DFT results

r²SCAN gives Al2Au5Zn2 (C2/m) a calculated bandgap energy of 0.00 eV. HSE06 gives a thin film exposing the (10-10) face of C2NZr3 (approx. thickness: 8 Å, orientation: {211} (parent cubic basis), substitution: Si for outermost C) a near-Fermi-level density of states (DOS, window half-width ≈ 0.2 eV) of 0.447 states/eV per atom. PBEsol gives the Hf_{Pd} defect (next to 9 Pd and 5 Ti) in Pd5Ti3 (P4/mmm) (1 of 20 replaced) a near-Fermi-level density of states (DOS, window half-width ≈ 0.4 eV) of 0.917 states/eV per atom. HSE06 gives the BaCaSb(1 0 1) surface (P4/nmm) (film 12.9 angstroms in thickness) a calculated bandgap energy of 0.00 eV. PBEsol gives the (110) surface of Hf2NiC (Cmcm) (9.8 Å film) a work function Φ of 3.41 eV. PBEsol predicts that the As_{Se} defect in ordered Cd0.5Zn0.5S0.5Se0.5 (Pmn21) (1 of 8 replaced) has a ΔE_sub of 2.17 eV. r²SCAN gives Np4AsP3 (Im-3m) a volume per atom of 21.4 Å3/atom. PBEsol gives the Cr_{Mn} defect in MnSe4Yb2 (I41/amd) (1 of 4 replaced) a largest local spin magnetic moment μ_spin of 3.859 Bohr magnetons.